{"compound": "Mo", "space_group": "Im-3m", "system": "ordered alloy with Zn on 1 of 16 Mo sites, neutral Mo15Zn cell of symmetry Pm-3m, in tension along [100], other stresses relaxed", "method": "PBEsol", "true tensile stress (at 13.8% tensile strain) [GPa]": 23.9, "true tensile stress (at 15% tensile strain) [GPa]": 23.0}
{"compound": "Rh", "space_group": "Fm3̄m", "system": "in uniaxial strain normal to (110), lateral lattice held", "method": "r2SCAN", "remark": "run without spin, though a magnetic state lies lower at the highest stress; past the first instability in r2SCAN", "true tensile stress (at 12% tensile strain) [GPa]": 31.8, "true tensile stress (at 15% tensile strain) [GPa]": 33.7, "true tensile stress (at 18% tensile strain) [GPa]": 34.5, "true tensile stress (at 21% tensile strain) [GPa]": 34.6, "true tensile stress (at 24% tensile strain) [GPa]": 34.5, "true tensile stress (at 27% tensile strain) [GPa]": 34.6}
{"compound": "Ge", "space_group": "P6₃/mmc", "system": "hexagonal-diamond structure, in tension along [10-10], other stresses relaxed", "method": "RPBE", "true tensile stress (at 1% tensile strain) [GPa]": 1.08, "true tensile stress (at 2.5% tensile strain) [GPa]": 2.62, "true tensile stress (at 5% tensile strain) [GPa]": 5.02, "true tensile stress (at 7.5% tensile strain) [GPa]": 6.98, "true tensile stress (at 10% tensile strain) [GPa]": 8.47, "true tensile stress (at 12.5% tensile strain) [GPa]": 9.64}